{"compound": "Ru1 Si1", "space_group": "Pm-3m", "system": "point defect Sb_Si", "method": "PBEsol on r2SCAN geometries", "remark": "not checked against measurements", "dissolution energy of Sb with elemental bulk Sb and Si as reference states [eV]": 2.93}
{"compound": "SiH₃N(CH₃)₂ adsorbate on delta-Ni₂Si(100) indexed with b < a < c, Ni termination, precovered with CO at 5.7 nm⁻²", "system": "1.05 nm² cell", "method": "RPBE//rev-vdW-DF2", "remark": "the same calculation in rev-vdW-DF2 missed its lab check on clean surfaces; the layer rearranges into a higher form than its reference, and a lower one may exist; an adsorbed state may be short-lived; it may split as it lands", "E_ads (negative if bound) [eV]": -0.42, "shift in adsorption energy vs. the clean surface (positive if weaker) [eV]": 0.73}
{"compound": "otherwise clean adatom-terminated Ge(111)(2×2)", "system": "reaction H* + H* → H2(g) (recombinative desorption) at an adatom and the nearest rest atom (Ge-H and Sn-H), 1.66 nm² cell", "method": "r2SCAN+rVV10", "remark": "not checked against measurements", "reaction energy including product desorption [eV]": 0.14, "surface reaction energy excluding product desorption [eV]": 0.12, "E_des of the gaseous product [eV]": 0.02}
{"compound": "As1 Ga1", "system": "(Be_Ga–S_As) defect complex, charge 0, C3v symmetry, local vibrational mode: the highest of 2, 2-fold degenerate", "method": "DFT (r2SCAN)", "ω_harm [cm-1]": 473, "harmonic vibrational frequency (64-site supercell, single k-point) [cm-1]": 476}
{"compound": "amorphous In-Ga-Zn oxide (In:Ga:Zn = 3:2:1)", "system": "In atom (bonded to 6 O at 2.11 to 2.56 Å), defect-free, quenched sample 3", "method": "HSE06 on r2SCAN geometries", "remark": "such values missed their lab check, which had only other elements; a learned potential made the glass", "indium-115 quadrupolar coupling C_Q [MHz]": 101}
{"compound": "argutite (GeO₂)", "system": "(As_Ge–Si_Ge) defect complex, charge 0, spin 1/2, about C2v symmetry, nucleus: As with 6 O at 1.94 to 1.95 Å, part of the defect and with the most spin", "method": "PBEsol on HSE06 geometries", "remark": "this charge is never the stable one; the isotropic part lacks core polarization; in a test radical the isotropic part was over 25% off the all-electron value", "A_iso(⁷⁵As) [MHz]": 6327, "axial component T of the As-75 hyperfine tensor (A∥ = a_iso + 2T) [MHz]": -1.89}
{"compound": "cubic BAs", "space_group": "F-43m", "system": "point defect Y_B, charge +2, Y relaxed off the site", "method": "DFT (r2SCAN)", "remark": "rough, as its electronic state depends on the k-points", "Y displacement from the ideal lattice site [angstrom]": 0.97}
{"compound": "normal Al–O bond near the Al₂O₃/GaN interface on the (0001) face", "system": "1.1 Å into the amorphous Al2O3 from interface 2, the N face, (000-1), of GaN against Al2O3, total charge 0, reaction: Al-O + H2 → Al-H + H-O", "method": "hybrid DFT (HSE06)", "remark": "one path at one site in one model; not checked against measurements", "IS energy referenced to the separated reactants, neutral site and gas-phase H₂ [eV]": 0.82, "ΔE_TS vs. neutral site + H₂(g) [eV]": 2.45, "energy of the reaction-path end point relative to the neutral site and H₂ at infinite separation [eV]": 2.09}
{"compound": "a-InGaZnO (In:Ga:Zn = 5:1:3)", "system": "O atom (bonded to 3 In and 1 Zn; 2.50 Å from the defect) at interstitial H (charge +1; as a hydroxyl; nearest metals In at 2.6 Å, In at 2.6 Å, In at 2.7 Å, In at 2.7 Å and In at 2.8 Å)", "method": "DFT (r2SCAN)", "remark": "such values missed their lab check; a learned potential made the glass", "¹⁷O quadrupolar coupling constant C_Q [MHz]": -1.91, "η (EFG)": 0.30}
{"compound": "4-atom Cu cluster on clean Ge(100), p(2×2) asymmetric-dimer reconstruction", "system": "lowest form found, unreacted with the surface", "method": "HSE06+D3(BJ)//r2SCAN+rVV10", "remark": "the same calculation in r2SCAN+rVV10 missed its lab check; includes a change of depth between the clusters", "binding energy relative to separate adsorbed clusters of 2 and 2 atoms (positive if bound) [eV]": -0.21}
{"compound": "Cu", "space_group": "Fm-3m", "system": "Ca in solid solution", "method": "PBEsol on r2SCAN geometries", "remark": "the same calculation in r2SCAN missed its lab check on differences between solutes", "Q_vac (equilibrium, from the most stable site) [eV]": 1.46}
{"compound": "substitutional N on an O site with added H near the amorphous HfO₂/amorphous In₃GaZn₂O₈ interface", "system": "2.6 Å into the amorphous In3GaZn2O8 from interface 1", "method": "DFT (r2SCAN)", "remark": "one site in one model; includes a wider rearrangement of the stack; its depth differs with its charge; the passivant doesn't stay bonded at the defect; a nearby site is lower; a lower state of another sort isn't counted; not checked against measurements", "binding energy versus interstitial H 6.3 Å into amorphous In₃GaZn₂O₈, positive if bound, p-type limit with E_F at the a-In₃GaZn₂O₈ VBM [eV]": -0.62, "binding energy (positive if bound) relative to interstitial H 6.3 Å into the amorphous In₃GaZn₂O₈, Fermi level at mid-gap of amorphous In₃GaZn₂O₈ [eV]": -0.21}
{"compound": "the aqueous cleavage of the Si-B bond of SiF3-BH3⁻ (a cluster model of boron-doped silicon) by OH⁻", "system": "3 further explicit waters, etchant at 1 mol/L, associative path", "method": "PBE0-D3(BJ)/SMD//B3LYP-D4", "remark": "this method missed its lab check; continuum solvation is poor at so high a charge", "relative free energy ΔG of the adduct INT3 at 25 °C with the separated reactants as reference [kJ mol⁻¹]": 12.0, "ΔG of the product complex vs. separated reactants (25 °C) [kJ mol⁻¹]": -92.4}
{"compound": "adsorbed atomic N on Si-terminated CoSi₂(111) precovered with SiCl at 5.4 × 10¹⁴ cm⁻²", "system": "1.12 nm² cell", "method": "optB88-vdW//rev-vdW-DF2", "remark": "the same calculation in rev-vdW-DF2 missed its lab check on clean surfaces; the surface itself rearranges", "shift in adsorption energy vs. the clean surface (positive if weaker) [eV]": 0.31}
{"compound": "monoclinic HfO₂", "space_group": "P2₁/c", "system": "(La_Hf–N_O) defect complex, charge -1, spin 1/2, on the O site with 4 Hf at a mean 2.20 Å, about C1 symmetry, nucleus: Hf with 6 O at 2.04 to 2.32 Å and 1 N at 2.17 Å, 2.17 Å from the atom with the most spin", "method": "r2SCAN on HSE06 geometries", "remark": "this charge is never the stable one", "integrated spin magnetization in the atom's Voronoi volume [electrons]": -0.004}
{"compound": "monoclinic HfO2(001) between TaC(001) electrodes", "system": "Ta atom (bonded to 5 C at 2.15 to 2.29 Å; 2.4 Å from the defect's centre; 4.4 Å into the electrode from the electrode's outer plane) at a C vacancy (4.4 Å into the electrode from the electrode's outer plane) in a stack", "method": "r2SCAN ΔSCF", "remark": "atoms' shifts narrowly missed their lab check; one small model of the interface; the stack has a lower, rebuilt form", "XPS binding-energy shift of Ta 4f from the same atom's defect-free value [eV]": -0.23}
{"compound": "Nb1 Si2", "space_group": "P6₂22", "system": "migration of the Ti interstitial", "method": "DFT (r2SCAN)", "Bader charge of Ti in the lowest-energy configuration [e]": 0.96, "magnetic moment of Ti in the lowest-energy state [μ_B]": 0, "relaxation volume in the lowest-energy state [Å³]": 20.2, "shortest Ti–Si interatomic distance in the most stable configuration [angstrom]": 2.33, "shortest Ti–Nb interatomic distance in the most stable configuration [angstrom]": 2.55}
{"compound": "added Ge atom in hydrogenated amorphous silicon carbide with 42% H (SiC:H)", "system": "charge +2, Fermi level at mid-gap, mean over cells' lowest sites", "method": "DFT (r2SCAN)", "remark": "not checked against measurements; the glass is a bond-switching model; charge or spin leaves the guest in some cells", "insertion energy relative to bulk Ge [eV]": 4.22, "solution energy relative to a free germanium atom [eV]": 0.34}
{"compound": "second transition state in the aqueous cleavage of the Zr-N bond of ZrF3-NH2 (a cluster model of the oxidised surface of a nitride of Zr) by F⁻", "system": "3 further explicit waters, etchant at 1 mol/L, a path on which the metal first binds the new group; at this point: Zr-N breaks", "method": "ωB97M-V/SMD//B3LYP-D4", "Zr-N Wiberg bond order (bond to the leaving group)": 0.13, "q_IAO(central Zr) [e]": 1.82, "IAO charge q(N) of the leaving atom [e]": -0.85}
{"compound": "gas-phase adduct of Hf(NH₂)₃Cl with NH₃ preceding protonolysis to Hf(NH₂)₄ and HCl", "system": "singlet", "method": "r2SCAN-D4//ωB97X-D3(BJ)", "remark": "not checked against measurements", "ΔH(298 K) relative to separated reactants [kJ mol⁻¹]": -63.6}
{"compound": "uncovered β-Ga₂O₃ (010) surface", "system": "ordered monolayer of the alcohol C10H5F17O (R-OH → RO* + H*, R = 1H,1H,2H,2H-perfluorodecyl, H* on a surface anion)", "method": "optB88-vdW on rev-vdW-DF2 geometries", "remark": "this kind of calculation missed its lab check; at one density or more, includes a rearrangement of the surface", "surface coverage giving the lowest energy per molecule, out of 1.46 and 2.91 [molecules/nm²]": 1.46}
{"compound": "beta-Si3N4", "space_group": "P63/m", "system": "B on Si's site next to C on N's site, on the N site with 3 Si neighbours at a mean 1.73 Å, net spin 0 μB at charge 0 and 1 μB at charge -1", "method": "hybrid DFT (HSE06)", "remark": "such energies were too low in their lab check", "vertical transition energy for radiative electron capture, initial charge state 0 [eV]": 0.63, "vertical defect-to-conduction-band transition energy, initial charge -1 [eV]": 4.98, "E_em^vert (h⁺ capture, initial q = -1) [eV]": 0.79, "vertical hole photoionization energy of the defect in charge state 0 [eV]": 5.14}
{"compound": "Ir", "space_group": "Fm-3m", "system": "adsorbed H* on the (111) facet, unreconstructed, with the B step (close-packed, with a triangular microfacet), on the vicinal (332) surface with terraces 12.5 Å wide, one H per 8.1 Å of step, with H at the step, in an hcp hollow, bonded to 1 Ir of the step's edge and 2 Ir of the terrace", "method": "DFT (PBEsol)", "remark": "not checked against measurements; on a coarse k-mesh; may be a saddle", "relative energy (lowest-energy step site set to zero) [eV]": 0.24}
{"compound": "CH3CHO adsorbed on Al-terminated NiAl(100)", "method": "optB88-vdW//rev-vdW-DF2", "remark": "the same calculation in rev-vdW-DF2 missed its lab check", "E_ads (negative if bound) [eV]": -2.59, "formation energy w.r.t. CH₄(g) + H₂O(g) + H₂(g) [eV]": -0.10}